Computed values

r2SCAN ΔSCF on r2SCAN+rVV10 geometries run on β-Si3N4 (10-10) facet functionalized with NH2 at 4.5/nm² and NH at 4.5/nm², surface N atom (bonded to 2 H and Si, and to Zn of the adsorbate; donating 2 H bonds to N; level with the adsorbate-free surface's top heavy atom) beside intact adsorbed ZnEt2, coverage 0.76 per nm² (remark: its lab check passed, but had no case like this) finished: binding energy E_b of the nitrogen 1s level with respect to the vacuum level of the surface without adsorbates (calibrated to one measured line) = 402.39 eV, ΔE_B(N 1s) relative to the substrate line = 1.04 eV, N 1s XPS shift due to initial-state effects, measured from the substrate's own peak = 0.49 eV, final-state component of the N 1s CLS (referenced to the substrate line) = 0.55 eV
r2SCAN ΔSCF on r2SCAN+rVV10 geometries run on aminated monoclinic HfO2(001) (bridging NH2: 3.8 nm⁻², bridging OH: 3.8 nm⁻²), surface N atom (bonded to 2 H, and to O of the adsorbate; donating an H bond to O; 2.0 Å above the adsorbate-free surface's top heavy atom) beside reacted O3 (split into HO2 (with H from the slab, on Hf) and H2NO (with NH2 from the slab, with no bond to the surface)), coverage 0.95 per nm² (remark: its lab check passed, but had no case like this; the surface is metastable, as it has a lower form; other products may be lower; less sure, as electrons probably drifted into a level that the hole pulls down) finished: binding energy E_b of the nitrogen 1s level with respect to the vacuum level of the surface without adsorbates (calibrated to one measured line) = 406.88 eV